Calculated properties

PBEsol+DMFT run on hexagonal Fe6AlSi in No. 187 finished: max. long-lived d moment (PM state) = 1.217 Bohr magnetons, instantaneous d-shell moment (maximum over sites) = 2.061 Bohr magnetons, quasi-particle mass in units of the bare band mass = 2.945
PET-OMat-S+D3(BJ) (machine-learned potential) run on octafluoronaphthalene (C10F8) (remark: without LO-TO splitting) finished: maximum zone-center phonon frequency (no LO-TO splitting) = 1605 cm-1
GAM run on rhombohedral BaVCl6 in No. 148 finished: volume = 26.1 Å³ per atom
HSE06+D3 run on O1-NiO2, +1.6% [1-100] uniaxial strain (remark: doubtful) finished: directionally averaged hole effective mass (harmonic mean) = 1.803 m_0